Compound & Symmetry & Case & Functional & Remark & Result \\
\hline
Ag5 Bi3 Sr1 & P2$_{1}$/m & - & r2SCAN & - & magnetization M 0.00 μB per atom \\
Ag4 Fe2 Mo3 O14 & R3m & - & r2SCAN+U & - & E$_{f}$ -1.41 eV atom⁻¹ \\
Ti4V3N8 & R-3m & - & r2SCAN & - & E$_{f}$ -1.54 eV atom⁻¹ \\
sodium ferrite (NaFeO$_{2}$) & R3 & - & r2SCAN & - & calculated E$_{g}$ (direct) 2.38 eV \\
Ba4 Li1 Mn1 O12 W2 & P3m1 & - & r2SCAN+U & - & E$_{f}$ -2.77 eV atom⁻¹ \\
Fe3 O6 V1 & Ibca & - & r2SCAN+U & the magnetic order is undecided & max. atomic moment 3.95 Bohr magnetons; magnetization 0.34 T \\
Bi2 Ca2 Cl1 O12 P3 & P1 & - & r2SCAN+rVV10 & - & atomic volume 14.1 Å3/atom \\
Al5 Co4 Pd6 Sc3 Zr2 & I-4m2 & - & r2SCAN & - & E$_{f}$ -0.73 eV atom⁻¹ \\
Al3 Ir1 Mo1 & Pnma & - & r2SCAN & the magnetic order is undecided & magnetization M 0.00 μB per atom \\
MnTc3O8 & C2/m & (20-1) surface & r2SCAN & - & surface energy σ 0.99 J/m2 \\
Al4 O5 & R-3m & - & r2SCAN & - & E$_{f}$ -2.76 eV atom⁻¹ \\
YCrNbO7 & R-3 & - & r2SCAN+rVV10 & - & atomic volume 12.9 Å3/atom \\
In2 Mo1 O5 & C2/c & - & r2SCAN+U & - & E$_{f}$ -1.90 eV atom⁻¹ \\
CdBe2O3 & P61 & - & r2SCAN & - & magnetization M 0.00 μB per atom \\
FeGe & F-43m & no spin & r2SCAN & - & density 5.93 g/cm³; cohesive energy E$_{c}$ 3.10 eV atom⁻¹ \\
Ni2 O5 Pd1 Sn1 & Cm & - & r2SCAN+U+rVV10 & - & E$_{f}$ -1.12 eV atom⁻¹ \\
Ge1 Sr4 Te2 & I-42d & - & r2SCAN+rVV10 & - & shear modulus 21 GPa; modulus of elasticity 53 GPa \\
C1 O6 Sn1 Zn2 & P-1 & - & r2SCAN+rVV10 & - & density 5.47 g/cm³; signed distance to the hull of all other phases (positive above) 77 meV/atom; cohesive energy E$_{c}$ 4.82 eV atom⁻¹ \\
Sb3 Sc2 Si5 & P3m1 & - & r2SCAN+rVV10 & - & E$_{f}$ -0.34 eV atom⁻¹ \\
Ge1 Nb2 O5 & P-1 & - & r2SCAN & - & atomic volume 11.7 Å3/atom \\
Ni1 Pd8 Sr3 & R3m & - & r2SCAN & - & E$_{f}$ -0.49 eV atom⁻¹ \\
Ti7Mn8Sn5 & I4/m & (130) surface & r2SCAN & - & surface energy σ 1.56 J/m2 \\
Ge1 K2 O2 S1 & Cmcm & - & r2SCAN+rVV10 & - & magnetization M 0.00 μB per atom \\
Mg1 Mn1 O2 & I-42d & - & r2SCAN+U & - & shear modulus 39 GPa; modulus of elasticity 105 GPa \\